Computed values

Within r2SCAN meta-GGA, a P-for-S substitution (P<sub>S</sub>) (site 1 of 2) in ordered GeS<sub>0.25</sub>Se<sub>0.75</sub> in Pm, monoclinic (substitution level 1/4) (remark: doubtful: it includes the strain energy of another functional's geometry) is found to have a ΔE<sub>sub</sub> of 1.51 eV. A Pt-for-Co substitution (Pt<sub>Co</sub>) in Co1 Cu1 Ir1 Rh1 in P3m1, trigonal (substitution level 1/9) was studied in BEEF-vdW (remark: doubtful: it includes the strain energy of another functional's geometry), where its ΔE<sub>sub</sub> equals 0.20 eV.